First-principles data

Formula	System	Theory	Remark	Harmonic normal-mode frequency [1/cm]	Anharmonic wavenumber estimated from a Morse potential [1/cm]	Harmonic frequency with H replaced by D [1/cm]
alpha-cristobalite SiO2 (101) surface carrying 4.9 × 10¹⁴ single silanols/cm²	band of the O-H stretch of OH bonded to Hf and Si (one mode per cell) at the reacting site before the step O-Hf(NEtMe)(OH)2* + H2O → O-Hf(OH)3* + HNEtMe (earlier: Hf(NEtMe)4 binds at O-H and loses NEtMe as HNEtMe, then H2O replaces the grafted group's NEtMe with OH, releasing HNEtMe (twice)), 1.6 nm² supercell	r2SCAN+rVV10	such values missed their lab check in r2SCAN+rVV10	3711	3521	2702